## BiSbSeTe2 [R3m], two-dimensional (2D) nanosheet, 2 monolayers
PBE+D3(BJ) results
remark: doubtful
conduction band minimum below the vacuum level: 4.98 eV

## phenacite-type trigermanium tetranitride, (0001)-oriented surface, slab thickness = 6.2 Å
GGA-PBEsol results
conduction band minimum below the vacuum level: 5.05 eV

## Sn2SSe3 [Pm], two-dimensional (2D) nanosheet, 1 monolayer
PBE+D3 results
remark: doubtful
conduction band minimum below the vacuum level: 5.63 eV

## InGaSe2 [Cm], sheet, 1 layer
optB86b-vdW results
conduction band minimum below the vacuum level: 4.36 eV

## InAl2BP4 [P3m1], (11-20)-oriented surface, slab thickness = 5.6 Å
PBEsol+D3 results
conduction band minimum below the vacuum level: 4.76 eV

## CaAl2Si2 [P-3m1], (11-20)-oriented surface, slab thickness = 4.2 Å
GGA-PBE results
conduction band minimum below the vacuum level: 3.65 eV

## BiSbSTe2 [R3m], two-dimensional (2D) nanosheet, 3 monolayers
PBE+D3(BJ) results
remark: doubtful
conduction band minimum below the vacuum level: 4.04 eV

## gray tin (elemental tin), (001)-oriented surface, 11.6-Å-thick slab passivated with hydrogen
GGA-PBE results
conduction band minimum below the vacuum level: 4.53 eV

## BiSbTe3, two-dimensional (2D) nanosheet
WC results
conduction band minimum below the vacuum level: 4.49 eV

## InGa2Sb3 [I-4m2], (100)-oriented surface, slab thickness = 8.7 Å
PBEsol+D3 results
conduction band minimum below the vacuum level: 3.81 eV

## silicon(IV) oxide [Pna2_1], (100)-oriented surface, slab thickness = 5.1 Å
GGA-PBEsol results
conduction band minimum below the vacuum level: 2.79 eV
observed: SiO2 (phase not stated): electron affinity = 0.9 eV

## trigonal tellurium [P3_121], (0001)-oriented surface, slab thickness = 6.0 Å
PBE+D3(BJ) results
conduction band minimum below the vacuum level: 4.75 eV
observed: Te (P3121): electron affinity = 4.6 eV